First-principles data

Compound & Case & Theory & Remark & Result \\
\hline
Si & yttrium at an interstitial site, N↑ − N↓ equivalent to 1 μB at q = +2 and 2 μB at q = +1 & HSE06 & the spin is unsure; such values missed their lab check & emission width at 0 K (electron capture at charge +2) 0.09 eV; emission width at 0 K (hole capture at charge +1) 0.10 eV \\
gaseous C8H11 (SMILES [CH]1/C=C\CC/C=C\C1) & - & ωB97M-V//ωB97X-D3(BJ) & not checked against measurements & adiabatic electron affinity 0.56 eV \\
gas-phase reaction Zr(NEtMe)4 → Zr(NHMe)(NEtMe)3 + C2H4 & - & ωB97M-V//PBE0-D3(BJ) & not checked against measurements & reaction enthalpy at 298 K 76.7 kJ/mol; Gibbs energy of reaction at 298 K and 1 bar 27 kJ/mol; Gibbs energy of reaction at 500 K and 1 bar -9 kJ/mol; Gibbs energy of reaction at 700 K and 1 bar -45 kJ/mol \\
In-Ga-Zn oxide (amorphous, 3:1:1 metal atomic ratio) & O atom (bonded to 2 In and 1 Ga; 3.77 Å from the defect) at an O vacancy (charge 0; the missing O was bonded to 3 In; nearest metals In at 1.9 Å, In at 1.9 Å, In at 2.0 Å, Ga at 3.5 Å and In at 3.8 Å) & HSE06 on r2SCAN geometries & such values missed their lab check; a learned potential made the glass & quadrupole coupling C_Q of ¹⁷O 5.57 MHz \\
free-standing (011) slab of polar orthorhombic (Pca21) Hf0.5Zr0.5O2 with 8 cation layers & polar axis c, Hf and Zr in alternate planes, at -3% biaxial strain, bare, faces named by its polarization as cut & r2SCAN on r2SCAN+rVV10 geometries & not checked against measurements; the film left that phase as it relaxed, and what it became depends on the search & excess energy per surface area (mean of both faces, relative to the equally strained crystal) 1.282 J/m²; energy relative to the bulk monoclinic (P21/c) phase without strain 494.3 meV per cation; vacuum level at the polarization's positive face minus that at its negative face 0.00 eV \\
single W adatom on freestanding graphene with a divacancy passivated by 4 H atoms, one per edge atom & - & HSE06+rVV10 on r2SCAN+rVV10 geometries & not checked against measurements; a trap on the path costs more to leave; assumes that the spin changes freely & barrier to pass through the sheet from where it lands 1.00 eV \\
one Ru atom on suspended single-layer 1H-WS2 containing one W vacancy & - & HSE06+rVV10 on r2SCAN+rVV10 geometries & the same calculation in r2SCAN+rVV10 missed its lab check & binding energy (at its deepest site, against the free atom, positive if bound) 10.58 eV; energy relative to the free atom (at the transition state for passing through) -4.93 eV; energy relative to an adatom on the pristine sheet (at its deepest site) -8.35 eV; energy relative to an adatom on the pristine sheet (at the transition state for passing through) -2.70 eV \\
CuF on the (111) surface of copper & - & RPBE//rev-vdW-DF2 & the same calculation in rev-vdW-DF2 missed its lab check & adsorption energy (negative if bound) -1.78 eV; formation energy (against Cu(s), HF(g) and H2(g)) 0.76 eV \\